Simulation summary

Crystal  Symmetry  System  Functional  Remark  Result
cubic double perovskite MoZnSr₂O₆  -  at a pressure of 7.5 GPa  PET-MAD-S 1.6 (machine-learned potential)  without LO-TO splitting  highest optical phonon frequency at Γ 874 cm⁻¹
WHfN₂  P4/mmm, tetragonal  -  r²SCAN  -  average DOS within approximately ±0.2 eV of the Fermi level 0.501 states/eV per atom; average band velocity magnitude at EF 6.014 10⁵ m/s